When Li$_{3}$AuRe$_{4}$O$_{8}$F$_{16}$ in #25 is calculated with r²SCAN+rVV10, the density is 5.50 g/cm³, the energy above competing phases is 68 meV/atom and the cohesive energy is 4.61 eV/atom.

When the (100) surface of WO2Br2 in Pmc21 is calculated with r²SCAN+rVV10, the semilocal ionisation energy is 7.11 eV and the semilocal electron affinity is 5.67 eV.

When GaLaLi2S4 in I-42m, #121 is calculated with HSE06, the calculated least direct gap is 3.24 eV, the density is 3.66 g/cm³ and the energy above competing phases is 30 meV/atom.

When HfPt$_{2}$ in #139 is calculated with r2SCAN, the density is 18.40 g/cm³, the energy above competing phases is 63 meV/atom and the states at Fermi level is 0.49 per eV per atom.